Simulation summary

[HSE06] O vacancy near the nitrided SiO2/4H-SiC interface (polar faces), nitrided SiO2/4H-SiC(000-1) interface 2 (C face), 5.4 Å into the a-SiO2, site coordinated by 2 Si (remark: one site in one model; a metastable level; a lower state of another sort isn't counted; not converged with the cell's size; this method missed its lab check): Franck–Condon level for +2 → +1 above the valence band top of 4H-SiC = 3.51 eV, Franck-Condon shift in the final state of the +2 → +1 charge transition = 2.50 eV, 1D configuration coordinate offset ΔQ, charge states +2/+1 = 3.9 amu^½ Å